Computed values

[PET-OMAD-S (machine-learned potential)] ordered PbZr₀.₅Hf₀.₅O₃ (space group #123), at a pressure of 9 GPa: mean atomic volume = 13.4 Å3/atom